DFT results

Task: estimate the r2SCAN result for the Mg-doped Σ7(111) twist grain boundary in fcc Cu (site of lowest segregation energy, one solute atom per 1.16 nm²).
Answer: d_min(Mg-Cu) at the Mg solute 2.40 Å, Bader partial charge of the Mg impurity atom 1.59 e and magnesium solute atomic volume from Voronoi analysis 13.1 Å^3